Computed values

| compound | symmetry | functional | E_form [eV per atom] |
|---|---|---|---|
| Ti2B2C | R-3m | DFT-LDA | -1.06 |
| Zr3GeO8 | I-42m | DFT (PBEsol) | -3.08 |
| CsNi2Te3 | P-3m1 | r2SCAN+rVV10 | -0.46 |
| Cd(OH)F (cadmium hydroxide fluoride) | Pmn21 | DFT (r2SCAN) | -1.69 |